DFT results

NbCu₂ (space group I4/mmm) (in the unit cell of MoCu₂) was studied in optB88-vdW, where its density of states within about 0.2 eV of the Fermi level equals 0.633 states/eV per atom and its mean Fermi velocity equals 5.823 10⁵ m/s.

Within rev-vdW-DF2, V2GaC (space group P63/mmc) (+2% biaxial strain in the (0001) plane) is found to have a density of states within about 0.2 eV of the Fermi level of 0.583 states/eV per atom.